Calculated properties

Task: estimate the r2SCAN+rVV10 fit to orders, mean field result for LaMnSbO (P4/nmm) (transition: Néel).
Answer: mean-field Néel temperature by the fit to orders 1047 K

Q: What does r2SCAN+U fit to orders, mean field give for manganese metagermanate ilmenite (transition: Néel)?
A: The mean-field Néel temperature by the fit to orders is 153 K.

Q: What does r2SCAN+U+rVV10 fit to orders give for rhombohedral Cl6CoTc (R3, #146) (transition: Néel)?
A: The mean-field Néel temperature by the fit to orders is 53 K and the Curie-Weiss temperature by the fit to orders is -97 K.

Q: What does r2SCAN+rVV10 fit to orders, mean field give for SrMnAsF (P4/nmm) (transition: Néel)?
A: The mean-field Néel temperature by the fit to orders is 1505 K.